At the Vashishta (force field) level, 10H-CSi in P3m1 (-1% uniaxial strain parallel to [0001]) shows an energy relative to the unstrained cell of 1.042 meV/atom and a uniaxial stress, positive in tension of -3.147 GPa.
According to GGA-PBE, Co3Ru4 in R3 (at 10 GPa) has a lattice constant a of 6.807 Å, a lattice constant c of 6.281 Å, a density of 11.48 g/cm³, a mean distance to the nearest neighbour of 2.513 Å and a mean distance from the Ru site to its 12 nearest neighbours of 2.578 Å.
According to r²SCAN, HfNb5N6 in C2/m (-1.2% uniaxial strain along [100]) has a volume of 11 Å³/atom.
At the DFT-LDA level, a two-dimensional crystal of MoTe2 shows a computed smallest direct gap of 1.214 eV.
At the r²SCAN level, Na2NbO6Ta in C2 shows a hole mass (harmonic mean over directions) of 2.476 m_e.
At the EAM (force field) level, L10 NiFe in P4/mmm (+1.6% uniaxial strain along [001], other dimensions held) shows a lowest optical phonon at the zone centre (negative if imaginary) of 188.2 cm⁻¹.
According to GGA-PBEsol, cubic AgBr6Cs2Sb (biaxially strained by -3% in the (001) plane, cell otherwise fixed) has an energy relative to the unstrained cell of 14.76 meV/atom and a mean in-plane stress, positive in tension of -2.503 GPa.
At the rigid-ion Morse (force field) level, wurtzite MgO in P63mc (biaxially strained by +3% in the (11-20) plane, cell otherwise fixed) shows a lowest optical phonon at the zone centre (negative if imaginary) of 154.6 cm⁻¹.